Calculated properties

[PBEsol] Cr3Si-type Mo₃Si, copper atom occupying a silicon lattice site (CuSi), on 1 of 8 sublattice sites: D(E) averaged from about 0.4 eV below to about 0.4 eV above EF = 0.471 states/eV per atom
[HSE06] B₄Ca₂CoRu₃ (space group P4̄m2, no. 115), carbon atom occupying a boron lattice site (CB) (next to 4 Ru), on 1 of 16 sublattice sites: D(E) averaged from about 0.4 eV below to about 0.4 eV above EF = 0.240 states/eV per atom
[HSE06] Ba2AgZn3Sn4 (space group P-4m2), neutral Sn-on-Zn antisite (4-fold site), 30-atom cell: D(E) averaged from about 0.4 eV below to about 0.4 eV above EF = 0.266 states/eV per atom
[HISS] CoNi₂Sb (space group P4/mmm, no. 123), neutral carbon interstitial (Cᵢ), supercell of 32 atoms: D(E) averaged from about 0.4 eV below to about 0.4 eV above EF = 0.360 states/eV per atom
[LDA] Br₆RbW (space group R3̄m, no. 166) (remark: doubtful: a missing or small moment may come from starting with too little spin, or none): D(E) averaged from about 0.4 eV below to about 0.4 eV above EF = 0.843 states/eV per atom
[r2SCAN] Al₂Ti₃W (space group P4/mmm, no. 123), chromium atom occupying a tungsten lattice site (CrW), on 1 of 4 sublattice sites: D(E) averaged from about 0.4 eV below to about 0.4 eV above EF = 0.646 states/eV per atom
[PBEsol] BBa₂GePt₆ (space group R3̄m, no. 166): D(E) averaged from about 0.4 eV below to about 0.4 eV above EF = 0.313 states/eV per atom
[r2SCAN] Ir₃Mo (space group P6₃/mmc, no. 194), copper atom occupying a molybdenum lattice site (CuMo), on 1 of 6 sublattice sites: D(E) averaged from about 0.4 eV below to about 0.4 eV above EF = 0.575 states/eV per atom
[PBEsol] Co8Pt (space group I4/mmm), neutral Co vacancy (next to 10 Co and 2 Pt), 27-atom cell: D(E) averaged from about 0.4 eV below to about 0.4 eV above EF = 1.108 states/eV per atom, degree of spin polarisation around EF = -59.50 %, total spin magnetic moment of the cell = 39.93 Bohr magnetons, maximum site-projected spin moment = 1.834 Bohr magnetons
[LAK] LaP₂Rh₂ (space group P3₂21, no. 154), neutral lanthanum self-interstitial (Laᵢ), supercell of 30 atoms: D(E) averaged from about 0.4 eV below to about 0.4 eV above EF = 0.436 states/eV per atom
[PBEsol] shandite-type Pb₂Pd₃Se₂: D(E) averaged from about 0.4 eV below to about 0.4 eV above EF = 0.392 states/eV per atom
[LDA] PtRh₂ (space group I4/mmm, no. 139): D(E) averaged from about 0.4 eV below to about 0.4 eV above EF = 1.548 states/eV per atom
[PBEsol] MoNb₂Ru₉ (space group P4/mmm, no. 123), neutral molybdenum vacancy (VMo), supercell of 48 atoms: D(E) averaged from about 0.4 eV below to about 0.4 eV above EF = 1.106 states/eV per atom
[HSE06] CHf₂Sn (space group R3̄m, no. 166), neutral hafnium self-interstitial (Hfᵢ), supercell of 28 atoms: D(E) averaged from about 0.4 eV below to about 0.4 eV above EF = 0.357 states/eV per atom
[vdW-DF-C09] MoNb₃W₂ (space group P4mm, no. 99): D(E) averaged from about 0.4 eV below to about 0.4 eV above EF = 0.671 states/eV per atom
[HSE06] In₃Ir₂Sc₃ (space group P6̄2m, no. 189), neutral scandium-on-iridium antisite (ScIr), supercell of 24 atoms: D(E) averaged from about 0.4 eV below to about 0.4 eV above EF = 0.454 states/eV per atom
[SG4] Ba5La3S8 (space group R-3m): D(E) averaged from about 0.4 eV below to about 0.4 eV above EF = 0.353 states/eV per atom
[PBEsol] Mg4In3Ga2 (space group C2/m), neutral Mg-on-In antisite (next to 4 In and 8 Mg), 36-atom cell: D(E) averaged from about 0.4 eV below to about 0.4 eV above EF = 0.374 states/eV per atom
[HSE06] Ba4PtPd2 (space group I-42d), neutral Pd vacancy, 28-atom cell: D(E) averaged from about 0.4 eV below to about 0.4 eV above EF = 0.483 states/eV per atom
[HSE06] BiPdTi₆ (space group Pm3̄, no. 200): D(E) averaged from about 0.4 eV below to about 0.4 eV above EF = 0.670 states/eV per atom
[PBEsol] IrNi7 (space group Fm-3m), Ag substituting for Ni (next to 2 Ir and 10 Ni), 1 in 28: D(E) averaged from about 0.4 eV below to about 0.4 eV above EF = 1.553 states/eV per atom, degree of spin polarisation around EF = -43.34 %, total spin magnetic moment of the cell = 17.87 Bohr magnetons, maximum site-projected spin moment = 0.824 Bohr magnetons
[mBEEF] Si₂Ta (space group P3₂12, no. 153), palladium atom occupying a silicon lattice site (PdSi), on 1 of 18 sublattice sites: D(E) averaged from about 0.4 eV below to about 0.4 eV above EF = 0.295 states/eV per atom
[r2SCAN] InZr₅ (space group P6̄2m, no. 189): D(E) averaged from about 0.4 eV below to about 0.4 eV above EF = 0.907 states/eV per atom
[r2SCAN] Al₄Fe₈U (space group C2/m, no. 12), tin atom occupying an aluminum lattice site (SnAl), on 1 of 8 sublattice sites (remark: doubtful): D(E) averaged from about 0.4 eV below to about 0.4 eV above EF = 0.712 states/eV per atom, degree of spin polarisation around EF = -40.59 %, total spin magnetic moment of the cell = 29.73 Bohr magnetons, maximum site-projected spin moment = 2.574 Bohr magnetons